Simulation summary

According to r2SCAN with independent particles and HSE06's gap, SbTeI in #12 has a polarization anisotropy of the absorption onset of 0.23 eV, a high-frequency dielectric constant ε∞ in the independent-particle approximation of 12.11, a theoretical maximum solar cell efficiency for a film 500 nm thick of 20.6 % and an absorption coefficient at 589 nm of 12.42 per μm.
According to HSE06, ZnGa4As4S in #160 has a highest Γ-point phonon frequency without LO–TO splitting (HSE06) of 347 cm-1, a HSE06 differential Raman cross section per unit volume of the most intense peak between 150 and 450 cm⁻¹ of 800.1 10⁻⁹ per cm and steradian, a HSE06-calculated total Raman efficiency S_tot in the 150–450 cm⁻¹ window without LO lines of 2944.8 10⁻⁹ per cm and steradian, an area of the dominant Raman band in the 150–450 cm⁻¹ window normalised to the whole-spectrum area, from the HSE06 hybrid functional of 25 % and a position of the strongest Raman peak between 150 and 450 cm⁻¹ (HSE06) of 275 cm-1.
According to r2SCAN with the gap of HSE06, with independent particles, Ca3PbTi4O12 in #6 has a maximum principal long-wavelength index of refraction of 2.32 and a Wemple–DiDomenico oscillator energy of 7.0 eV.
According to PBEsol, Sc3Ti5N8 in #166 has a cell volume per atom of 9.9 A^3/atom.
At the r2SCAN+U level, Mn2SnO4 in #95 shows a cell volume per atom of 12.6 A^3/atom.
According to r2SCAN, Co3In2O8 in C2/m has a cell volume per atom of 10.4 A^3/atom.
According to r2SCAN+rVV10, from the optical spectrum, ScTe in #194 has a Drude plasma energy ħω_p of 2.33 eV.
At the r2SCAN level, the (113) NbPd6Au surface in #123 shows a surface energy γ of 1.71 J/m2.
At the r2SCAN level, Nb5Bi in #65 shows a magnetization M of 0.00 μB per atom.
According to HSE06, α-Sm2S3 (remark: 4f levels left out) has a theoretical minimum direct band gap of 1.51 eV and a theoretical E_gap with SO coupling of 1.44 eV. As measured, Sm2S3 (Pnma) has a band gap of 1.71 eV (orthorhombic).
At the HSE06 level, Hg4ZnTe5 in #160 shows a theoretical minimum direct band gap of 0.23 eV.
According to r2SCAN+rVV10, SmNi2Sb2 in #129 (remark: 4f moments left out) has a magnetization M of 0.00 μB per atom.
According to r2SCAN+rVV10, the (110) MnFeGa2 surface in #123 has a surface energy γ of 1.84 J/m2.
At the PBEsol level, the (010) Mg3NiRh2 surface in #65 (non-spin-polarized) shows an E_vac − EF of 4.25 eV.
At the vdW-DF-cx level, RhZn6 in #65 shows a ΔHf of -0.18 eV per atom.
According to r2SCAN, FeRh5Ga4 in #166 has a shear modulus μ of 85 GPa and a modulus of elasticity of 225 GPa.
According to r2SCAN, YVB4 in #55 has a theoretical band gap Eg of 0.00 eV.
According to r2SCAN, the (11-20) U2Co3Si surface in #194 has an E_vac − EF of 3.68 eV.
At the r2SCAN level, HoIn2 in #65 (remark: 4f moments left out) shows a magnetization M of 0.00 μB per atom.
At the r2SCAN level, ZrMo7 in #123 shows a shear modulus μ of 101 GPa and a modulus of elasticity of 267 GPa.
According to r2SCAN, V10Ge3Si3 in #42 has a ρ_calc of 6.35 g/cm³, an energy above the convex hull of competing phases of 0 meV per atom, a cohesive energy (E_coh) of 5.06 eV per atom and a N(EF) of 0.48 per eV per atom.
According to r2SCAN, from the optical spectrum, MnCo2Ga4 in #166 has a Drude plasma energy ħω_p of 4.13 eV.
At the r2SCAN+rVV10 level, V8O in C2/m shows a magnetization M of 0.00 μB per atom.
At the Meep, on r2SCAN with the gap of HSE06 level, Gd2ZrO5 in #62 shows a wire grid polarizer contrast ratio at 248 nm of 0.2 dB and a transmittance of the wire-grid polariser at a wavelength of 248 nm of 100 %.